Simulation summary

HSE06 run on YOF in R-3m, La migration by the interstitial mechanism, rhombohedral, charge +3 (remark: In r2SCAN the search met a form with two or more host atoms on other elements' sites, 3.7 eV under the path's top) finished: Em in the (0 0 1) plane = 3.98 eV
PBE0 run on β-silicon nitride in P6_3/m, hexagonal, B replacing Si next to interstitial O (remark: B_Si–O_i(+1) can rearrange into a lower defect; B_Si–O_i can rearrange into a lower defect) finished: pair binding energy (B_Si[0] + O_i[+] -> (B_Si-O_i)[+], isolated defects minus complex) = 1.42 eV